1. Ru (P63/mmc), Mn-C pair (Mn on Ru's site and interstitial C), periodic simulation cell of 96 sites: r2SCAN (remark: not checked against measurements; the functionals find different magnetic states) binding energy of the lowest-energy configuration found (positive = attractive) 0.311 eV